InGa2TeSe2 (P3m1, No. 156), under biaxial strain of +2.4% in the (0001) plane by rVV10 => volume 30.1 Å³ per atom
Ba2Ca4Sr3Mg3 (C2/m, No. 12) by GGA-PBEsol => longitudinal speed of sound in a polycrystal 3.356 km/s, transverse speed of sound in a polycrystal 1.953 km/s, elastic Debye temperature 187.1 K
RhPt4Al5 (P4/mmm, No. 123) by LDA => density of states within about 0.2 eV of the Fermi level 0.392 states/eV per atom
CaPt2B2C (I4/mmm, No. 139) by AM05 => density of states within about 0.2 eV of the Fermi level 0.148 states/eV per atom